With r²SCAN+rVV10, we obtain for the reaction Fe* + 2 Cl* + 2 NH3(g) → Fe vacancy + FeCl2(NH3)2(g) at a top Fe atom (originally bonded to 5 Cl) on FeCl₂ surface with (10-14) orientation (surface unit cell of 1.50 nm²) (remark: not checked against measurements; includes a rearrangement of the surface; the vacancy's form may be peculiar to r2SCAN+rVV10) a net reaction energy per atom removed of 0.23 eV.

With HSE06, we obtain for Ba-doped, O-deficient tetragonal Hf₀.₇₅Zr₀.₂₅O₂ (P42/nmc) with Ba on 6.25% of cation sites and compensating vacancies on 3.12% of O sites (stress-free, Hf₂₃Zr₇Ba₂O₆₂ SQS supercell, one configuration) (remark: not checked against measurements; the tetragonal cell is distorted, and is tetragonal only on average) a shortest axis of the pseudocubic unit cell of 5.114 Å, an intermediate pseudocubic lattice constant of 5.136 Å and a maximum pseudocubic lattice parameter of 5.212 Å.

With HSE06 (relaxed in HSE06), we obtain for self-trapped holes (a peroxide at charge +2) in amorphous In-Ga-Zn oxide (In:Ga:Zn = 5:1:3) (remark: a learned potential made the glass; not checked against measurements, and a related check on crystals missed) a site-to-site spread (1σ) in the +2/+1 transition level for sites at the top of the valence band of 0.18 eV and a σ[ε(+2/+1) − Ev] across sites at the VBM of 0.24 eV.

With r2SCAN, we obtain for S_Si–Ga_Si in Si (total spin moment of 0 μB in the +1 charge state and 1 μB in the 0 charge state) a mass-weighted structural difference ΔQ = (Σ mi ΔR_i²)^½ between charge states +1 and 0 of 0.79 amu^½ Å and a maximum atomic displacement between charge states +1 and 0 of 0.06 Å.

With r2SCAN, we obtain for the 19 O atoms (those within 4 Å of the defect) at an O vacancy with one H 2.9 Å away (charge -1; as H on metal; the missing O was bonded to 4 Ga; the metals nearest to the vacant site are Ga at 1.4 Å, Ga at 1.5 Å, Ga at 2.4 Å, Ga at 3.5 Å and Ga at 3.8 Å) in a-InGaO (In:Ga = 1:5) (remark: not checked against measurements; a learned potential made the glass; metals trap two of the electrons, and in HSE06 such forms are almost never as stable as charge +1; without the cell's charged background, about 0.2 eV higher per unit of positive charge) a mean initial-state chemical shift in O 1s binding energy with respect to the same sites in the defect-free host of -0.20 eV.

With r2SCAN, we obtain for an O atom (bonded to 2 Ga and 1 Zn; 3.05 Å from the defect) at an O vacancy (charge 0; the missing O was bonded to 3 Ga; nearest metals Ga at 1.4 Å, Ga at 1.6 Å, Ga at 2.0 Å, Zn at 3.4 Å and Ga at 3.5 Å) in a-GaZnO (Ga:Zn = 2:1) (remark: not checked against measurements; a learned potential made the glass; with the core hole its sign may differ) an initial-state ΔBE(O 1s) vs. the O mean in the defect-free film of -0.16 eV and a defect-induced initial-state shift in the O 1s binding energy of the same atom of 0.05 eV.

With r²SCAN-D4/SMD//B3LYP-D4, we obtain for the breaking of the Si-O bond in a cluster model of SiO₂, SiF₃-OSiH₃, on reaction with OH⁻ in the aqueous phase (no extra explicit waters, [etchant] = 1 mol/L, by an associative mechanism) (remark: this method missed its lab check; with so few waters the barrier may be far off) a Gibbs free energy barrier at 25 °C (largest rise from the reactants or any preceding minimum) of 85.0 kJ mol⁻¹ and a common logarithm of the transition-state theory (TST) rate per bond per second in 1 molar etchant at 25 °C of -2.1.

Calculations on the band of the skeletal bend at CH bonded to two C and Ir (the 3rd highest in wavenumber of 4 such; one mode per cell) at the reacting site after the step RuCp2 → Ru(C5H5)* + C5H5* on Ir(111), with a quarter layer of O in fcc hollows (2×2) (1.0 nm² cell) with rev-vdW-DF2 (remark: not checked against measurements; the product may have lower forms) yield an integrated IR absorption intensity per cell, polarised along the surface normal of 0.0 km/mol.

Calculations on an ordered monolayer of the phosphonic acid C6H7O3P (R-PO(OH)2 → RPO3H* + H*, R = phenyl, H* on a surface anion) on rutile SnO₂, clean (110) surface with r²SCAN+rVV10 on rev-vdW-DF2 geometries (remark: not checked against measurements; sensitive to the slab's thickness; a small difference, which magnifies errors; at one density or more, not every molecule is bonded to the surface; at one density or more, protons moved, so the layer isn't quite the equation's product; at one density or more, a proton has passed between the heads, so the equation gives their average form) yield a ΔE_rxn per additional molecule for a coverage change from 3.11 to 4.66 nm⁻² (exothermic if negative) of -1.3 eV.

With HSE06, we obtain for Hᵢ–P_Si in quartz (SiO₂) [P3₂21, trigonal] (total spin moment of 0 μB in the 0 charge state and 1 μB in the -1 charge state) (remark: one charge is never the lowest (negative U); such values missed their lab check) an E(q = 0, Req of q = -1) − E(q = 0, Req of q = 0) of 2.37 eV.

With optB88-vdW//rev-vdW-DF2, we obtain for Al(CH₃)Cl₂(a) → Al(CH₃)Cl(a) + Cl(a) on the Al-terminated (100) face of NiAl (remark: this method puts whole depositions too far uphill) a ΔrE for separately adsorbed species of 0.05 eV.

With RPBE on r²SCAN geometries, we obtain for dissolved Mn in W2C [P-31m] (rich limits set by the pure elements or spontaneous vacancies, ignoring other compounds) (remark: not checked against measurements; this route is in doubt) an equilibrium Ea for interstitial diffusion from the ground-state site, W-rich of 4.88 eV and an equilibrium Ea for interstitial diffusion from the ground-state site, C-rich of 4.93 eV.

With PBEsol + Landauer transport, we obtain for N at the Σ9 symmetric tilt GB in fcc Rh with boundary plane (114) and tilt axis [1-10] (interstitial site, solute coverage 0.82 atoms/nm²) (remark: the same calculation in r2SCAN missed its lab check on pure metals' clean boundaries; may not be converged) a change in specific resistance relative to the clean grain boundary of 0.050 fΩ m², a specific resistance of 0.469 fΩ m², a mean electron reflection probability of 52.5 % and an area-normalised Landauer conductance, G/A of 1.119 ×10¹⁵ S/m².

Calculations on a cluster of 4 Sn atoms on bare CoSi₂(111) ending in Si-Co-Si (lowest-energy isomer identified, without surface reaction) with r²SCAN+rVV10 (remark: this method missed its lab check) yield an Eb/n relative to isolated adatoms (positive = attractive) of -0.54 eV, a single-atom removal energy, referenced to an isolated adatom on the surface of -0.56 eV, a per-atom atomization energy of the supported cluster, to free atoms and the bare surface of 4.09 eV and a dissociation energy into adsorbed 2-atom and 2-atom clusters of 0.33 eV.

With RPBE, we obtain for a Ge dangling bond (backed by two Ge and one Si) near the interface of SiO2 on relaxed Si0.25Ge0.75(001) (0.5 Å into the Si0.25Ge0.75 from interface 2, total charge 0, reaction: Ge-H + H2O → Ge-OH + H2) (remark: one path at one site in one model; the products have a lower arrangement; not checked against measurements) an energy of the reaction end point, taking the isolated charge-neutral passivated site plus H₂O(g) as zero of 1.32 eV.

With HSE06 on r²SCAN geometries, we obtain for a Zn atom (bonded to 4 O; 2.72 Å from the defect) at interstitial H (charge +1; as a hydroxyl; nearest metals Ga at 2.4 Å, Ga at 2.5 Å, Zn at 2.6 Å, Zn at 2.7 Å and Ga at 2.9 Å) in amorphous oxide with a metal composition of In:Ga:Zn = 1:3:6 (remark: such values missed their lab check; a learned potential made the glass) a ⁶⁷Zn NQCC (C_Q) of -14.8 MHz.